[LAK] ordered Cr2S1.5Se1.5 (R3, no. 146): magnetization M = 0.00 Bohr magnetons per atom
[r²SCAN] ZrTiVN3 (P3m1, no. 156), (11-20) biaxial strain, ε_∥ = -3%, ε_⊥ = 0: DOS near E_F (about ±0.2 eV) = 0.451 states/eV per atom